First-principles data

crystal & space group & method & Co 3d orbital occupancy per atom & mean energy of the filled cobalt 3d states measured from the valence band edge [eV] & Sn 5s orbital occupancy per atom & mean energy of the filled tin 5s states measured from the valence band edge [eV] & Sn 5p orbital occupancy per atom & mean energy of the filled tin 5p states measured from the valence band edge [eV] \\
\hline
CoSnS & P21/c & r2SCAN meta-GGA & 7.9 & -1.87 & 1.5 & -7.09 & 2.4 & -3.62 \\